Calculated properties

Calculations on MnCoO4 (space group Imma, no. 74) with r²SCAN yield a net moment of 0.67 μB/atom.